Calculated properties

With PBEsol, we obtain for InSnF$_{5}$ (Immm) (under biaxial strain of -1.5% in the (001) plane) (remark: without LO-TO splitting) a maximum zone-center phonon frequency (no LO-TO splitting) of 558 1/cm. Calculations on H3OI (R3m) with DD-RSH-CAM yield a calculated min. direct gap of 6.621 eV. Calculations on ScPd$_{2}$Zn (P4/mmm) with PBEsol yield a C13 of 125.0 GPa, a C33 of 179.8 GPa, a C44 of 37.51 GPa, a Drude plasma energy ħω_p averaged over directions of 4.782 eV, an in-plane Drude plasma frequency of 3.736 eV and an intraband plasma energy for polarisation parallel to the c axis of 6.378 eV. With PET-OMat-S (machine-learned potential), we obtain for Nb$_{2}$CrZn (P4/mmm) an E$_{f}$ of 0.04 eV/atom. With PBEsol, we obtain for Ti$_{2}$CN$_{4}$ (P-3m1) a Θ$_{D}$ (elastic) of 421.8 K. Calculations on ScZrP$_{2}$ (R-3m) with PET-OMAD-S (machine-learned potential) yield an atomic volume of 17.9 Å³ per atom. With r2SCAN, we obtain for NbMo$_{2}$Si$_{6}$ (C222) (under biaxial strain of -2% in the (001) plane) a maximum first-shell bond length around niobium of 2.664 Å and a perpendicular strain ε$_{⊥}$ along the (001) normal of 0.942 %. With r2SCAN, we obtain for Ta$_{4}$Rh$_{4}$Ga$_{2}$BiSb (I-4) a directionally averaged hole effective mass (harmonic mean) of 0.820 m_0.